Calculated properties

baddeleyite-type hafnium dioxide(111̄) slab by r²SCAN -> ionization energy 6.83 eV
Y4ZrN3Cl4 (space group R-3m) by r²SCAN+D4 -> density 4.63 g/cm³, states at Fermi level 0.20 per eV per atom
Na4Al3Ge3O12I (space group P-43n) by r²SCAN -> bulk modulus 58 GPa
Mg₈N₁₆Sn₇Ti (space group P1, #1) by Meep, on r²SCAN with the gap of HSE06 -> wire-grid extinction ratio at 193 nm 37.8 dB, wire-grid transmittance at 193 nm 25 %
AgCu₃O₂ (space group I4₁32, #214), temperature: 600, bands: hse06, carriers: electrons, doping: 19 by AMSET without the carriers' screening of phonons (r²SCAN's bands fitted to HSE06's, with spin-orbit coupling) -> Seebeck coefficient with 10¹⁹ electrons per cm³ at 600 K by AMSET -359 μV/K, peak power factor with electrons at 600 K by AMSET 7.7 μW/(cm K²), peak power factor with electrons at 600 K by AMSET along the best axis 7.7 μW/(cm K²), ratio of the best axis's peak power factor with electrons at 600 K by AMSET to the worst axis's at that doping 1.0, peak figure of merit with electrons at 600 K for an assumed lattice 0.36
Dy₆Ga₃Sn₇(101̄1) slab (space group P6̄, #174) by r²SCAN -> surface energy 0.92 J/m²
BaBiCdKO₆ (space group F4̄3m, #216) by r²SCAN+rVV10 -> plasma frequency along a 2.16 eV, plasma frequency along b 2.16 eV, plasma frequency along c 2.16 eV, highest plasma frequency of any direction 2.16 eV
AlGe₆Li(011̄) slab (space group P1̄, #2) by r²SCAN+rVV10 -> surface energy 1.04 J/m²